ordered InSb0.25P0.75 (No. 121)
functional: r²SCAN
density: 5.02 g/cm³
cohesive energy: 3.10 eV/atom